Mg2SbAsTe4Br2 (space group Cm) / HSEsol (remark: doubtful: it includes the strain energy of another functional's geometry) / ΔE_mix vs. C2/m MgSbTe2Br and C2/m MgAsTe2Br: 2.278 meV per atom